First-principles data

## Mg₂ZrNi₉ (R3̄m)
r2SCAN results
states at the Fermi level: 0.75 per eV per atom

## Ni₂AuSi₄ (R3̄m)
r2SCAN results
states at the Fermi level: 0.20 per eV per atom

## Sr₂Au₄Zn₃Bi (P4̄m2)
r2SCAN results
states at the Fermi level: 0.40 per eV per atom

## SrCaAuSn (F4̄3m)
r2SCAN results
states at the Fermi level: 0.55 per eV per atom

## La₄RuGa₃ (Pmm2)
r2SCAN results
states at the Fermi level: 0.71 per eV per atom

## Sr₂Rh₃PtBi₄ (P4̄m2)
r2SCAN+rVV10 results
states at the Fermi level: 0.57 per eV per atom

## La₂Cu₂As₃O (P2₁/m)
r2SCAN results
states at the Fermi level: 0.48 per eV per atom

## PrRh₄B₄ (P4₂/nmc)
r2SCAN results
states at the Fermi level: 0.52 per eV per atom

## ErPt2Si2 (P4/nmm)
r2SCAN results
states at the Fermi level: 0.43 per eV per atom

## Sr₄PdAg₃ (Pmm2)
r2SCAN results
states at the Fermi level: 0.51 per eV per atom

## La₄IrAg₃ (P4/mmm)
r2SCAN results
states at the Fermi level: 0.85 per eV per atom

## LaCo₆Ge₆ (P6/mmm)
r2SCAN results
states at the Fermi level: 0.23 per eV per atom

## MgMn₄S₆ (P1̄)
r2SCAN results
states at the Fermi level: 0.12 per eV per atom

## Cu₄BiP₁₀ (R3m)
r2SCAN results
states at the Fermi level: 0.20 per eV per atom

## Ba₃Sr₂Ca₂ (C2/m)
r2SCAN results
states at the Fermi level: 0.33 per eV per atom

## TiIrPdCu (F4̄3m)
r2SCAN results
states at the Fermi level: 0.26 per eV per atom

## Co₅NiPt₂ (Pbam)
r2SCAN results
states at the Fermi level: 0.86 per eV per atom

## La-123 (Ba₂LaCu₃O₇) (Pmmm)
r2SCAN results
states at the Fermi level: 0.23 per eV per atom

## ZrTa₂Ga₄ (I4/mmm)
r2SCAN results
states at the Fermi level: 0.21 per eV per atom

## ScFeGe₃ (Pbcm)
r2SCAN results
states at the Fermi level: 0.45 per eV per atom

## Ba2MgIn2Sb4 (C2/m)
r2SCAN+rVV10 results
states at the Fermi level: 0.22 per eV per atom

## La₂PdPt (Amm2)
r2SCAN results
states at the Fermi level: 0.73 per eV per atom

## La3Ni2Si3 (Cmcm)
r2SCAN results
states at the Fermi level: 0.50 per eV per atom

## NiPdRhS₄ (Imma)
r2SCAN results
states at the Fermi level: 0.47 per eV per atom